Relaxed structures from a DFT study of interstitial Li at the perfect screw dislocation in SiC (F-43m)

They can include metastable forms and reference structures, such as a clean host or a free molecule. Learned potentials proposed many of the starting structures, and made any amorphous part.

The defect in the dipole's cell (C288LiSi288, charge +1), relaxed in r2SCAN:
577
Lattice="16.3671 -15.1168 1.5399 15.8743 15.1168 -1.5401 0 0 12.3218" pbc="T T T"
Si 23.152 7.873 -0.749
C 10.64 7.188 -0.562
C 21.359 7.276 -0.591
Si 10.642 5.302 -0.514
Si 12.422 7.828 -0.459
Si 19.55 10.426 -0.461
C 14.235 4.708 -0.379
C 19.58 4.76 -0.438
Si 16.009 5.357 -0.375
C 15.999 7.245 -0.408
Si 17.778 7.892 -0.439
C 12.417 9.717 -0.431
C 17.769 9.78 -0.398
Si 14.193 10.364 -0.363
Si 14.262 2.822 -0.27
C 14.171 12.252 -0.254
Si 15.938 12.91 -0.223
C 10.923 -0.392 0.049
Si 31.348 0.308 0.015
C 15.881 14.796 -0.031
Si 4.424 0.368 0.067
C 19.77 -2.811 0.315
Si 10.876 -2.28 0.296
C 4.374 2.249 0.297
Si 27.707 2.805 0.316
Si 21.537 -2.16 0.369
C 25.926 2.146 0.392
C 9.127 -2.99 0.523
Si 6.147 2.866 0.504
Si 9.094 -4.817 0.6
C 6.142 4.753 0.585
C 23.396 -5.348 0.675
Si 24.061 5.352 0.692
C 24.064 7.234 0.737
C 7.283 -5.362 0.84
Si 7.937 5.335 0.819
C 7.942 7.226 0.777
Si 25.18 -4.756 0.921
C 22.259 4.786 0.921
Si 9.736 7.821 0.934
C 25.148 -2.814 1.023
Si 22.25 2.932 0.999
Si 20.461 7.908 0.987
C 20.459 9.798 1.034
Si 5.422 -2.136 1.143
C 8.271 -0.462 1.121
C 9.805 2.144 1.076
C 11.552 4.683 1.07
Si 13.33 5.326 1.136
Si 18.683 5.385 1.111
C 13.321 7.214 1.098
C 18.679 7.271 1.084
Si 15.1 7.86 1.133
Si 11.517 10.339 1.096
C 3.649 -2.799 1.2
Si 26.97 -2.262 1.215
Li 24.809 -0.764 1.224
C 20.491 2.251 1.213
Si 11.575 2.794 1.18
C 16.908 4.737 1.174
C 15.089 9.748 1.168
Si 16.865 10.397 1.169
C 15.164 2.194 1.308
Si 16.928 2.851 1.282
C 16.836 12.284 1.282
C 26.841 -0.36 1.426
Si 20.476 0.363 1.449
C 18.749 -0.293 1.536
Si 1.755 0.339 1.547
Si 9.947 0.265 1.463
Si 15.223 0.308 1.512
Si 28.664 0.289 1.538
C 13.473 -0.351 1.558
C 5.318 -0.256 1.575
C 15.412 -12.922 1.745
Si 13.517 -2.236 1.748
Si 17.18 -12.266 1.77
C 17.081 -2.834 1.769
Si 18.843 -2.177 1.787
C 28.602 2.166 1.804
Si 3.476 2.874 1.84
C 17.154 -10.38 1.877
Si 13.581 -9.786 1.913
Si 18.93 -9.736 1.941
Si 15.346 -7.255 1.919
C 15.335 -5.369 1.883
Si 17.108 -4.721 1.883
C 11.754 -2.888 1.852
C 11.798 -10.43 1.977
C 13.567 -7.902 1.953
C 18.922 -7.849 1.968
C 20.696 -5.327 2.022
Si 11.763 -4.771 1.957
Si 8.181 -2.249 2.009
Si 9.984 -7.283 2.12
Si 20.703 -7.217 2.068
C 9.985 -5.406 2.12
C 22.486 -2.822 2.074
Si 6.998 0.444 2.106
C 7.053 2.308 2.098
Si 24.98 2.811 2.096
Si 22.482 -4.723 2.156
C 24.98 4.695 2.158
Si 23.154 7.882 2.332
Si 6.376 -4.694 2.443
C 8.858 4.695 2.432
C 26.103 -5.41 2.478
C 6.385 -2.794 2.538
Si 23.082 0.457 2.53
C 23.172 2.308 2.495
Si 8.859 2.802 2.497
Si 21.359 5.398 2.503
C 10.636 7.204 2.52
C 21.362 7.278 2.493
C 19.581 4.762 2.644
Si 10.645 5.311 2.566
Si 12.42 7.834 2.62
Si 17.777 7.889 2.642
C 12.411 9.724 2.649
Si 19.548 10.42 2.619
C 27.871 -2.885 2.741
Si 24.253 -2.375 2.676
C 14.231 4.703 2.701
Si 16.006 5.354 2.705
C 15.998 7.242 2.672
C 17.768 9.776 2.682
Si 14.19 10.368 2.717
Si 2.729 -2.175 2.805
Si 29.643 -2.235 2.842
C 12.481 2.16 2.783
C 17.829 2.227 2.843
Si 14.254 2.815 2.811
Si 19.591 2.879 2.752
C 14.163 12.257 2.827
Si 15.933 12.912 2.858
C 21.425 -0.264 3.021
C 29.591 -0.349 3.027
Si 12.533 0.278 3.047
Si 17.869 0.341 3.044
C 10.731 -0.376 3.134
C 2.63 -0.293 3.055
C 16.126 -0.321 3.08
Si 31.35 0.309 3.076
Si 4.366 0.359 3.14
C 15.867 14.798 3.053
Si 26.083 0.29 3.157
C 18.076 -12.891 3.288
Si 14.508 -12.297 3.319
C 14.418 -2.865 3.304
Si 16.179 -2.207 3.274
C 14.478 -10.411 3.429
Si 16.256 -9.761 3.426
Si 14.438 -4.75 3.415
C 19.76 -2.803 3.396
Si 10.833 -2.252 3.377
C 4.371 2.25 3.378
Si 27.703 2.803 3.412
C 19.827 -10.359 3.489
C 16.244 -7.874 3.46
Si 12.67 -7.282 3.512
Si 18.022 -7.229 3.492
C 12.665 -5.4 3.483
C 18.012 -5.339 3.451
Si 19.789 -4.698 3.516
Si 21.523 -2.146 3.461
C 24.393 -0.483 3.457
C 25.925 2.15 3.516
Si 10.896 -9.802 3.565
Si 21.607 -9.731 3.63
C 10.889 -7.924 3.614
C 21.605 -7.849 3.641
C 9.045 -2.82 3.599
Si 6.136 2.921 3.595
Si 9.064 -4.742 3.678
C 6.138 4.782 3.673
Si 23.397 -7.259 3.804
C 23.403 -5.372 3.758
Si 24.056 5.345 3.773
C 24.062 7.23 3.814
C 7.279 -5.345 3.922
Si 7.941 5.34 3.902
C 7.944 7.228 3.861
Si 25.218 -4.85 4.012
C 22.262 4.758 4.008
Si 9.739 7.816 4.037
C 25.254 -3.021 4.114
Si 22.261 2.877 4.093
Si 20.457 7.907 4.068
C 20.452 9.791 4.116
Si 5.424 -2.158 4.221
C 9.785 2.116 4.179
C 11.546 4.673 4.151
Si 13.328 5.321 4.216
Si 18.68 5.384 4.192
C 13.319 7.211 4.176
C 18.676 7.269 4.165
Si 15.099 7.859 4.212
C 15.09 9.748 4.246
Si 11.519 10.333 4.19
Si 16.867 10.398 4.247
C 3.649 -2.81 4.278
Si 27.003 -2.287 4.302
C 20.493 2.249 4.295
Si 11.566 2.779 4.268
C 16.907 4.737 4.254
C 15.163 2.194 4.385
Si 16.927 2.851 4.362
C 16.841 12.287 4.359
C 27.05 -0.397 4.542
Si 20.532 0.371 4.531
C 13.471 -0.354 4.606
C 5.26 -0.291 4.632
C 18.777 -0.287 4.615
Si 1.752 0.34 4.637
Si 15.219 0.306 4.574
Si 28.747 0.281 4.626
Si 6.98 0.416 4.622
Si 9.901 0.24 4.721
C 15.411 -12.922 4.822
Si 17.179 -12.267 4.848
Si 13.512 -2.239 4.817
C 11.749 -2.895 4.909
C 17.082 -2.831 4.854
Si 18.845 -2.171 4.871
C 28.621 2.162 4.885
Si 3.475 2.875 4.923
C 17.154 -10.381 4.957
Si 13.58 -9.787 4.997
Si 18.93 -9.737 5.021
C 13.568 -7.902 5.036
C 18.922 -7.85 5.048
Si 15.346 -7.255 5.001
C 15.335 -5.368 4.966
Si 11.761 -4.776 5.026
Si 17.109 -4.719 4.966
C 11.798 -10.431 5.063
Si 20.704 -7.219 5.146
C 20.698 -5.33 5.098
C 22.488 -2.826 5.119
C 24.391 -0.48 5.149
Si 9.982 -7.287 5.182
C 9.981 -5.409 5.17
Si 22.484 -4.719 5.227
C 7.043 2.239 5.156
Si 24.957 2.807 5.184
C 24.969 4.695 5.242
Si 8.174 -2.301 5.267
Si 23.151 7.873 5.412
Si 6.366 -4.708 5.532
Si 24.293 -2.309 5.516
C 8.85 4.688 5.512
C 26.108 -5.421 5.595
C 6.366 -2.821 5.641
C 8.264 -0.471 5.607
C 23.164 2.24 5.596
Si 8.839 2.794 5.575
Si 10.643 5.3 5.648
Si 21.356 5.399 5.575
C 10.642 7.183 5.602
C 21.358 7.276 5.57
C 19.58 4.76 5.723
Si 12.423 7.826 5.702
Si 17.778 7.892 5.722
C 12.42 9.713 5.731
Si 19.55 10.426 5.7
C 27.873 -2.898 5.845
Si 19.59 2.877 5.83
C 14.234 4.708 5.782
Si 16.008 5.358 5.786
C 15.999 7.245 5.753
C 17.769 9.78 5.763
Si 14.195 10.363 5.798
Si 2.735 -2.17 5.884
Si 29.64 -2.24 5.935
C 12.499 2.164 5.865
C 17.826 2.226 5.922
Si 14.261 2.822 5.891
C 14.176 12.25 5.906
Si 15.94 12.91 5.937
Si 26.026 0.244 6.031
C 29.596 -0.354 6.142
C 2.662 -0.286 6.138
C 21.382 -0.291 6.121
Si 12.616 0.279 6.125
Si 17.865 0.34 6.115
Si 23.1 0.418 6.127
C 15.886 14.796 6.128
C 10.923 -0.393 6.21
C 16.111 -0.319 6.157
Si 31.348 0.307 6.175
Si 4.425 0.369 6.227
C 18.074 -12.891 6.37
Si 14.513 -12.294 6.4
C 14.408 -2.861 6.384
Si 16.172 -2.205 6.354
C 14.482 -10.41 6.51
Si 16.257 -9.76 6.507
C 16.246 -7.874 6.541
C 18.014 -5.341 6.531
Si 14.432 -4.748 6.496
C 19.768 -2.811 6.475
Si 10.876 -2.28 6.457
Si 21.538 -2.159 6.534
C 4.374 2.249 6.458
Si 27.689 2.784 6.481
C 19.828 -10.356 6.57
Si 10.887 -9.801 6.647
Si 12.665 -7.28 6.593
Si 18.023 -7.228 6.572
C 12.656 -5.394 6.564
Si 19.792 -4.7 6.595
C 25.907 2.116 6.57
Si 21.607 -9.721 6.721
C 10.88 -7.912 6.695
C 21.607 -7.838 6.725
C 9.127 -2.99 6.684
Si 6.148 2.867 6.665
C 6.143 4.754 6.746
C 23.401 -5.348 6.836
Si 9.094 -4.817 6.761
Si 23.401 -7.244 6.885
Si 24.06 5.35 6.854
C 7.943 7.227 6.938
C 24.064 7.234 6.898
C 7.283 -5.362 7.001
Si 7.938 5.336 6.98
Si 25.187 -4.754 7.082
C 22.259 4.784 7.081
Si 9.738 7.822 7.096
Si 20.461 7.909 7.148
C 25.17 -2.825 7.165
C 9.805 2.143 7.238
Si 22.253 2.926 7.159
C 11.552 4.682 7.233
C 18.678 7.271 7.245
C 20.459 9.799 7.195
Si 5.422 -2.136 7.304
C 8.271 -0.462 7.282
Si 11.576 2.794 7.342
C 16.908 4.737 7.335
Si 13.331 5.325 7.298
Si 18.682 5.385 7.272
C 13.321 7.213 7.26
Si 15.1 7.86 7.294
C 15.089 9.747 7.331
Si 11.52 10.339 7.256
Si 16.865 10.397 7.33
C 3.649 -2.799 7.361
Si 26.96 -2.255 7.376
C 20.492 2.251 7.374
Si 16.928 2.851 7.443
C 16.837 12.284 7.443
C 15.164 2.194 7.469
C 26.858 -0.377 7.606
Si 9.947 0.265 7.624
Si 20.483 0.362 7.612
C 13.472 -0.351 7.719
C 5.318 -0.256 7.736
C 18.751 -0.293 7.697
Si 1.758 0.34 7.706
Si 15.223 0.308 7.673
Si 28.665 0.282 7.698
C 15.412 -12.923 7.906
Si 17.179 -12.266 7.93
C 17.081 -2.834 7.93
Si 13.517 -2.236 7.91
Si 18.844 -2.176 7.946
C 17.155 -10.379 8.038
C 15.334 -5.37 8.044
Si 17.108 -4.721 8.044
C 11.754 -2.888 8.014
C 28.604 2.162 7.965
Si 3.477 2.876 8.001
C 11.792 -10.442 8.139
Si 13.576 -9.793 8.075
Si 18.931 -9.734 8.102
C 13.565 -7.906 8.114
C 18.925 -7.846 8.129
Si 15.345 -7.257 8.08
Si 11.763 -4.772 8.119
Si 20.707 -7.21 8.228
C 20.705 -5.318 8.181
C 22.507 -2.794 8.217
Si 8.181 -2.249 8.17
Si 9.983 -7.284 8.281
C 9.984 -5.407 8.281
Si 22.496 -4.699 8.312
Si 6.998 0.444 8.267
C 7.053 2.308 8.258
Si 24.978 2.809 8.254
C 24.979 4.697 8.32
Si 23.154 7.883 8.492
C 26.107 -5.412 8.637
Si 6.376 -4.694 8.604
Si 23.118 0.445 8.65
C 8.858 4.696 8.593
C 6.385 -2.793 8.699
Si 24.3 -2.254 8.743
C 23.174 2.307 8.655
Si 8.86 2.803 8.658
Si 10.645 5.313 8.728
Si 21.359 5.398 8.662
C 10.636 7.206 8.682
C 21.362 7.279 8.653
C 19.581 4.762 8.804
C 15.998 7.242 8.833
Si 12.42 7.834 8.782
Si 17.777 7.889 8.803
C 12.411 9.724 8.812
C 17.768 9.776 8.843
Si 19.548 10.42 8.781
C 27.879 -2.89 8.899
C 12.481 2.16 8.945
Si 19.592 2.879 8.911
C 14.231 4.703 8.863
Si 16.007 5.355 8.867
Si 14.189 10.368 8.879
Si 2.729 -2.175 8.967
Si 29.647 -2.237 9
C 17.829 2.227 9.004
Si 14.254 2.815 8.973
C 14.163 12.257 8.989
Si 15.932 12.912 9.02
C 29.608 -0.35 9.182
C 2.631 -0.292 9.216
C 16.126 -0.321 9.241
C 21.439 -0.257 9.178
Si 12.533 0.278 9.208
Si 17.869 0.341 9.203
Si 31.359 0.309 9.233
C 15.869 14.798 9.215
C 10.731 -0.376 9.295
Si 26.074 0.27 9.26
Si 4.367 0.36 9.3
C 18.078 -12.891 9.448
Si 16.179 -2.206 9.435
Si 14.506 -12.299 9.479
C 14.419 -2.865 9.465
Si 10.833 -2.251 9.537
C 4.372 2.25 9.539
C 14.478 -10.412 9.59
C 19.828 -10.357 9.649
Si 16.256 -9.761 9.587
C 16.245 -7.873 9.621
C 12.665 -5.4 9.644
C 18.015 -5.338 9.611
Si 14.438 -4.75 9.576
C 19.767 -2.8 9.553
Si 21.533 -2.136 9.604
C 24.402 -0.465 9.627
Si 27.703 2.801 9.568
Si 10.894 -9.804 9.726
Si 12.669 -7.283 9.672
Si 18.024 -7.227 9.652
Si 19.793 -4.694 9.674
C 25.929 2.145 9.67
Si 21.608 -9.728 9.79
C 10.889 -7.924 9.775
C 21.607 -7.845 9.801
Si 9.064 -4.741 9.838
C 9.045 -2.819 9.76
Si 6.137 2.922 9.756
C 6.138 4.783 9.833
C 23.405 -5.364 9.916
Si 24.056 5.349 9.93
Si 23.398 -7.252 9.962
C 7.943 7.231 10.021
C 24.062 7.233 9.974
C 7.279 -5.344 10.082
Si 7.941 5.342 10.062
Si 25.216 -4.828 10.154
C 25.254 -2.995 10.229
Si 22.262 2.879 10.241
C 22.262 4.76 10.166
Si 9.736 7.825 10.195
Si 20.457 7.907 10.229
C 9.785 2.117 10.34
C 11.546 4.674 10.312
C 13.319 7.212 10.338
C 18.676 7.269 10.326
C 20.452 9.791 10.277
Si 11.516 10.335 10.349
C 3.649 -2.809 10.44
Si 27.004 -2.284 10.449
Si 5.423 -2.158 10.382
Si 11.565 2.78 10.429
C 16.907 4.737 10.416
Si 13.328 5.321 10.377
Si 18.681 5.384 10.352
Si 15.099 7.859 10.373
C 15.089 9.748 10.408
Si 16.867 10.398 10.409
C 15.163 2.194 10.546
C 20.494 2.251 10.454
Si 16.927 2.851 10.522
C 16.839 12.287 10.521
C 27.073 -0.387 10.658
Si 15.219 0.307 10.735
Si 20.533 0.372 10.679
C 13.471 -0.354 10.767
C 5.26 -0.291 10.793
C 18.778 -0.286 10.773
Si 1.753 0.34 10.799
Si 28.768 0.285 10.768
Si 6.98 0.417 10.783
Si 9.901 0.24 10.882
C 15.415 -12.922 10.982
Si 17.181 -12.266 11.008
C 17.086 -2.83 11.014
Si 13.513 -2.239 10.977
Si 18.849 -2.17 11.028
C 28.628 2.167 11.042
C 17.155 -10.38 11.118
C 15.336 -5.368 11.127
Si 17.111 -4.718 11.126
C 11.75 -2.894 11.07
Si 3.475 2.875 11.084
C 11.799 -10.431 11.223
Si 13.58 -9.786 11.157
Si 18.931 -9.736 11.181
C 13.568 -7.901 11.197
C 18.923 -7.849 11.209
Si 15.347 -7.254 11.162
Si 11.761 -4.776 11.186
Si 9.982 -7.285 11.342
Si 20.704 -7.218 11.306
C 9.981 -5.407 11.33
C 20.698 -5.329 11.259
C 22.482 -2.823 11.272
C 24.404 -0.463 11.32
C 7.043 2.24 11.316
Si 24.962 2.82 11.327
Si 22.482 -4.719 11.383
Si 8.174 -2.3 11.427
C 24.97 4.703 11.399
Si 24.277 -2.323 11.619
Si 6.366 -4.708 11.693
Si 8.839 2.794 11.736
C 8.849 4.689 11.672
Si 21.356 5.399 11.734
C 26.1 -5.406 11.75
C 6.366 -2.821 11.802
C 8.264 -0.471 11.768
C 23.166 2.257 11.753
C 27.866 -2.893 12.002
Si 2.734 -2.17 12.046
C 12.499 2.164 12.026
Si 19.59 2.878 11.989
Si 29.639 -2.238 12.095
Si 26.121 0.331 12.099
C 17.826 2.226 12.083
Si 23.075 0.449 12.247
C 29.592 -0.351 12.301
C 2.661 -0.286 12.3
C 16.112 -0.319 12.317
C 21.379 -0.288 12.28
Si 12.617 0.279 12.286
Si 17.865 0.34 12.274
C 18.075 -12.891 12.531
C 14.409 -2.86 12.545
Si 16.173 -2.205 12.513
Si 14.519 -12.29 12.559
C 14.484 -10.407 12.67
C 19.827 -10.357 12.731
Si 16.259 -9.759 12.667
C 16.246 -7.873 12.701
Si 18.024 -7.229 12.732
C 12.657 -5.392 12.725
C 18.014 -5.341 12.692
Si 14.433 -4.747 12.656
Si 10.89 -9.795 12.805
Si 12.666 -7.277 12.753
Si 19.791 -4.702 12.755
Si 21.606 -9.723 12.881
C 10.881 -7.909 12.855
C 21.606 -7.839 12.886
Si 23.4 -7.246 13.045
